r²SCAN+U predicts that Mg$_4$O$_9$W$_2$ (C2/c) has a formation energy relative to the convex hull of 64 meV per atom and a mass density of 6.30 g cm⁻³.
r²SCAN+rVV10 predicts that Br$_4$ClInSn (C2/m) has a formation energy relative to the convex hull of 97 meV per atom, an atomization energy per atom of 2.83 eV atom⁻¹, a mass density of 3.66 g cm⁻³ and a spin-orbit-corrected formation energy per atom of -0.917 eV atom⁻¹.
r²SCAN gives a (100)-oriented CFLa surface (C2/m) (terminated by La over F) a vacuum work function of 3.0 eV.
HSE predicts that a (100)-oriented CuInSiTe$_4$ surface (I$\bar{4}$) (terminated by half a plane of Te over half a plane of Te and CuInSi, from the bulk band edges) has an ionization potential (IP) of 5.8 eV.
r²SCAN with HSE06 band edges gives an Al interstitial (Al$_{\mathrm{i}}$) in α-Al$_2$O$_3$ (remark: further charges may be stable) a zero-phonon line energy E$_{ZPL}$ for capture of a hole by the defect with charge +1 of 6.49 eV, a lattice relaxation energy for hole capture by the +1 charge state of 2.20 eV, an avg. phonon energy (h⁺ capture at q = +1) of 73 meV, a lower limit on the Huang–Rhys factor for hole capture by a center of charge +1 of 30.0, a crossing-point barrier for nonradiative multiphonon hole capture by the center in charge state +1 of 2.10 eV and a peak emission energy E$_{em}$ for hole capture at charge +1 (if radiative) of 4.29 eV.
r²SCAN predicts that a (010)-oriented LaP$_6$Si$_2$ surface (Cmc2$_1$) (terminated by 3 P over LaP$_3$, from the bulk band edges) has an ionization potential (IP) of 5.1 eV.
r²SCAN gives a self-localized electron in high-temperature B$_3$H$_{12}$Y (remark: no self-trapped carrier was found) a self-trapping energy E$_{ST}$ of 0.00 eV.
r²SCAN gives a (110)-oriented Hf$_2$N surface (Pnnm) (terminated by Hf over Hf and 2 N) a surface relaxation Δz of the outer Hf atoms (relative to the slab center, outward positive) of -0.16 Å.